Simulation summary

Within PBEsol+U, HfTiO4 (space group #119) is found to have a volume per atom of 12.7 A^3/atom.

Within r2SCAN meta-GGA, Al6NP4As (space group #156) is found to have a calculated lowest direct band-gap energy E_dir of 0.675 eV.